1. the gas-phase dissociation InMe2(iPr)⁻ → InMe2⁻ + iPr: ωB97M-V//ωB97X-D3(BJ) (remark: not checked against measurements) fragmentation energy at 0 K 1.38 eV
2. IrH(CO)3⁻(g) → IrH(CO)2⁻(g) + CO(g): ωB97M-V//ωB97X-D3(BJ) (remark: not checked against measurements) fragmentation energy at 0 K 1.67 eV
3. the gas-phase dissociation GaMeI2⁺ → GaI2 + CH3⁺: ωB97M-V//ωB97X-D3(BJ) (remark: not checked against measurements) fragmentation energy at 0 K 3.72 eV
4. gas-phase dissociation SnH2(NMe2)2⁻ → SnH(NMe2)2 + H⁻: ωB97M-V//ωB97X-D3(BJ) (remark: not checked against measurements; the ion is at best metastable) fragmentation energy at 0 K 2.20 eV
5. the gas-phase dissociation P(vinyl)2⁻ → P(vinyl) + C2H3⁻: ωB97M-V//ωB97X-D3(BJ) (remark: not checked against measurements) fragmentation energy at 0 K 3.78 eV
6. gas-phase dissociation Hacnac⁺ → CH3C(O)CHC(CH3)NH + CH3⁺, parent molecule: 4-methylamino-3-penten-2-one: ωB97M-V//ωB97X-D3(BJ) (remark: not checked against measurements) fragmentation energy at 0 K 5.51 eV
7. gas-phase dissociation PCl2(OiPr)⁻ → PCl(OiPr)⁻ + Cl: ωB97M-V//ωB97X-D3(BJ) (remark: not checked against measurements) fragmentation energy at 0 K 3.30 eV
8. F atom loss from gas-phase RuO2F⁻ to give RuO2⁻: ωB97M-V//ωB97X-D3(BJ) (remark: not checked against measurements) fragmentation energy at 0 K 4.81 eV
9. formation of the F⁺ fragment ion from gaseous AsHF⁺ by neutral loss of AsH: ωB97M-V//ωB97X-D3(BJ) (remark: not checked against measurements) fragmentation energy at 0 K 12.49 eV
10. CO⁺ formation from gaseous NCO⁺ by neutral loss of N, parent molecule: the neutral radical of the isocyanato ligand: ωB97M-V//ωB97X-D3(BJ) (remark: not checked against measurements; unsure, as CCSD(T) disagrees) fragmentation energy at 0 K 5.05 eV
11. BCl2(NH2)⁻(g) → BCl2⁻(g) + NH2(g): ωB97M-V//ωB97X-D3(BJ) (remark: not checked against measurements; the ion is at best metastable; a dipole-bound anion wouldn't show in this basis) fragmentation energy at 0 K 3.71 eV
12. the gas-phase dissociation TaCl2Br2⁺ → TaClBr2 + Cl⁺: ωB97M-V//ωB97X-D3(BJ) (remark: not checked against measurements; a ground state's spin is unsure) fragmentation energy at 0 K 10.28 eV
13. gas-phase dissociation TaCl3(OtBu)⁺ → TaCl3 + OtBu⁺ (rearranged): ωB97M-V//ωB97X-D3(BJ) (remark: not checked against measurements; a ground state's spin is unsure; spin-contaminated) fragmentation energy at 0 K 4.18 eV
14. C2F5⁻ + CH2OH dissociation channel of gas-phase C2F5CH2OH⁻ (a loose complex of fragments), parent molecule: 2,2,3,3,3-pentafluoro-1-propanol: ωB97M-V//ωB97X-D3(BJ) (remark: not checked against measurements) fragmentation energy at 0 K 2.23 eV
15. gas-phase dissociation n-C3F7OCH3⁻ (in loosely held pieces) → C2F5 + CH3OCF2⁻ (rearranged), parent molecule: heptafluoropropyl methyl ether: ωB97M-V//ωB97X-D3(BJ) (remark: not checked against measurements) fragmentation energy at 0 K 0.79 eV
16. gas-phase dissociation AlMe2(NHMe)⁻ → AlMe2⁻ + NHMe: ωB97M-V//ωB97X-D3(BJ) (remark: not checked against measurements; the ion is at best metastable) fragmentation energy at 0 K 3.10 eV
17. the gas-phase dissociation SiMe2(NMe2)2⁺ → SiMe2(NMe2)⁺ + NMe2: ωB97M-V//ωB97X-D3(BJ) (remark: not checked against measurements) fragmentation energy at 0 K 2.16 eV
18. Cl atom loss from gas-phase ZrClBr⁻ to give ZrBr⁻: ωB97M-V//ωB97X-D3(BJ) (remark: not checked against measurements; a ground state's spin is unsure) fragmentation energy at 0 K 5.77 eV
19. formation of the Cl⁺ fragment ion from gaseous NbF4Cl⁺ by neutral loss of NbF4: ωB97M-V//ωB97X-D3(BJ) (remark: not checked against measurements) fragmentation energy at 0 K 5.29 eV
20. gas-phase dissociation AlMe3(thf)⁺ → AlMe3 + THF⁺, thf: tetrahydrofuran: ωB97M-V//ωB97X-D3(BJ) (remark: not checked against measurements) fragmentation energy at 0 K 2.53 eV
21. I atom loss from gas-phase SiClI3⁻ to give SiClI2⁻: ωB97M-V//ωB97X-D3(BJ) (remark: not checked against measurements) fragmentation energy at 0 K 1.27 eV
22. gas-phase dissociation InF3(NCMe)⁻ (in loosely held pieces) → InF2(NCMe) + F⁻, NCMe: acetonitrile: ωB97M-V//ωB97X-D3(BJ) (remark: not checked against measurements) fragmentation energy at 0 K 3.40 eV
23. HfH2F2⁻(g) → HfHF2(g) + H⁻(g): ωB97M-V//ωB97X-D3(BJ) (remark: not checked against measurements) fragmentation energy at 0 K 3.01 eV
24. gas-phase dissociation BF3(SMe2)⁺ (in loosely held pieces) → BF3 + Me2S⁺: ωB97M-V//ωB97X-D3(BJ) (remark: not checked against measurements) fragmentation energy at 0 K 0.16 eV
25. gas-phase dissociation BH3(NMe3)⁺ → BH3 + NMe3⁺: ωB97M-V//ωB97X-D3(BJ) (remark: not checked against measurements) fragmentation energy at 0 K 0.50 eV
26. gas-phase dissociation TiMeCl3⁺ → TiCl3 + CH3⁺: ωB97M-V//ωB97X-D3(BJ) (remark: not checked against measurements) fragmentation energy at 0 K 1.88 eV
27. gas-phase dissociation Hf(OMe)4(CO)⁻ → Hf(OMe)3(CO)⁻ + OCH3: ωB97M-V//ωB97X-D3(BJ) (remark: not checked against measurements) fragmentation energy at 0 K 4.16 eV
28. GaBr⁺ → Ga⁺ + Br in the gas phase: ωB97M-V//ωB97X-D3(BJ) (remark: not checked against measurements) fragmentation energy at 0 K 0.40 eV
29. gas-phase dissociation Zr(NEtMe)4⁻ → Zr(NEtMe)3 + NEtMe⁻: ωB97M-V//ωB97X-D3(BJ) (remark: not checked against measurements; more diffuse functions might bind the anion more; the ion is at best metastable) fragmentation energy at 0 K 2.96 eV
30. CaBr⁺ formation from gaseous CaBr2⁺ by neutral loss of Br: ωB97M-V//ωB97X-D3(BJ) (remark: not checked against measurements) fragmentation energy at 0 K 1.11 eV
31. Ir(CO)(PF3)⁻(g) → Ir(PF3)⁻(g) + CO(g): ωB97M-V//ωB97X-D3(BJ) (remark: not checked against measurements; unsure, as CCSD(T) disagrees; includes a large, rough spin-orbit shift; a ground state's spin is unsure) fragmentation energy at 0 K 2.89 eV
32. Cl atom loss from gas-phase TiH2Cl2⁻ to give TiH2Cl⁻: ωB97M-V//ωB97X-D3(BJ) (remark: not checked against measurements; unsure, as CCSD(T) disagrees) fragmentation energy at 0 K 5.04 eV